DFT results

Within r2SCAN, rhombohedral perovskite LaAlO3 is found to have an exothermicity of the reaction with ice of 0.12 eV per molecule.
AlVO4 (space group C2/m) was studied in r2SCAN (remark: the crystal is unstable), where its exothermicity of the reaction with ice equals 0.16 eV per molecule.
A-type Y2O3 (space group P-3m1, no. 164) was studied in r2SCAN (remark: the crystal is unstable), where its exothermicity of the reaction with ice equals 0.71 eV per molecule.
Within r2SCAN, Sr2AlVO6 (space group Fm-3m, no. 225) (remark: the crystal is unstable) is found to have an exothermicity of the reaction with ice of 3.17 eV per molecule.